Calculated properties

SG4 run on Y2C electride (11-20) (space group R-3m), 7.1 Å thick film (remark: doubtful: it includes the strain energy of another functional's geometry) finished: surface energy = 1.37 J/m²
r2SCAN run on monoclinic HgZn2SSe2 (010) (space group Cm), 6.0 Å thick film finished: surface energy = 0.38 J/m²
MACE-MPA-0 (machine-learned potential) run on rhombohedral MnPt2Al4 (0001) (space group R-3m), 13.5 Å thick film finished: surface energy = 1.40 J/m²
r2SCAN run on orthorhombic Fe6CoPd5 (001) (space group Immm), 5.6 Å thick film finished: surface energy = 1.83 J/m²